DFT results

URu2Si2 (I4/mmm), (100) surface, 4.1 Å film / PBEsol (remark: not the ground state) / work function: 4.64 eV
NiTaO4 (I41md) / HSE06 / energy of formation: -2.10 eV/atom
Y2Cu7Al (P-4m2), neutral Cu vacancy (site 2 of 5), 40-atom cell, from the pure elements / LDA (remark: doubtful: it includes the strain energy of another functional's geometry) / defect formation energy: 1.14 eV
lithium lanthanum iron oxide LiLa₂FeO₆ (R-3), point defect Sc_La, 1-in-8 replacement / PBEsol+U (remark: not the ground state) / net spin moment of the cell: 12 μB / largest spin moment on one atom: 2.753 μB
hafnium silicide Hf₂Si (P-62m), (10-10) surface, 6.3 Å thick layer / r2SCAN / density of states within about 0.2 eV of the Fermi level: 1.184 states/eV per atom
Sc₂SbS (R3m), (11-20) surface, 7.4 Å thick layer / PET-OMAD-S (machine-learned potential) / surface energy: 1.12 J/m2
intermetallic Ag₄Cu (C2/c), (001) surface, 4.6 Å thick layer / r2SCAN+rVV10 / work function: 4.62 eV
intermetallic Ca₅Pd₄Ag (P4/mmm), (101) surface, 10.3 Å thick layer / PBEsol / calculated band gap: 0.00 eV